At the r2SCAN meta-GGA level, Y8CrNi8Bi7 (#216) shows a formation energy per atom of -0.60 eV per atom.
According to r2SCAN+rVV10, BiCdS2Cl (#62) has a mass density of 5.93 g cm⁻³, a signed distance to the hull of all other phases (positive above) of -31 meV/atom and a cohesion energy of 3.09 eV per atom.